[r²SCAN+U] Sm7Mo7O30 (space group R-3): density = 6.70 g/cm^3, ΔE vs. competing phases = 30 meV per atom
[r²SCAN+D4] V2Te3I4 (space group P-3m1, No. 164): density = 5.41 g/cm^3, ΔE vs. competing phases = 40 meV per atom
[DFT (r2SCAN)] Al4Ge2SiBS4 (space group P3m1): magnetic moment per atom = 0.00 μ_B/atom
[HSE06, on the structure from r²SCAN+U] CoTa2O6 (space group P42/mnm): electronic dielectric constant = 4.80
[DFT (r2SCAN)] Li2CoMnV2(BO3)4 (space group P2, No. 3): magnetic moment per atom = 0.00 μ_B/atom
[HSE06, with r²SCAN's spin-orbit correction and a shift set by hand] Y2GaSbO7 (space group Imma), wavelength: 248, thickness: 2000, diameter: 50, bias: 3, gap: HSE06, bands: semilocal, shift: 0.22 (remark: with an input set by hand): computed absorber energy bandgap (E_g) in the photodiode = 4.57 eV
[G0W0 from r²SCAN] HgCdZn intermetallic (space group I4mm, No. 107): hot-electron lifetime at 2 eV (G0W0) = 16.9 fs, hot-electron inelastic mean free path at 2 eV calculated with G0W0 = 25.7 nm, hot-electron inelastic mean free path at 5 eV calculated with G0W0 = 4.9 nm, G0W0 hole lifetime at 2 eV = 11.6 fs, G0W0 hole inelastic mean free path at 2 eV = 15.6 nm
[BSE on r²SCAN] TaOBr3 (space group P21/m): linear dichroism in O K-edge XAS = 5.43 Mb, Bethe-Salpeter exciton binding energy E_b of the first O 1s absorption peak = 1.1 eV
[r²SCAN+rVV10] CdSiSb2 (space group P-4m2, No. 115): density = 5.30 g/cm^3, cohesive energy = 2.82 eV per atom, N(E_F) = 0.095 per eV per atom
[vdW-DF3-opt2] La2Ge3Te5Se5 (space group Pmn21): formation energy from the elements = -0.75 eV per atom
[DFT (PBEsol)] Ti2ReSi (titanium rhenium silicide) (space group Ama2, No. 40), (110) face: work function Φ = 3.94 eV
[r²SCAN+U, of the electrons alone, at long wavelengths] double perovskite Ba2MgMoO6: refractive index anisotropy (Δn) = 0.000, refractive index = 2.120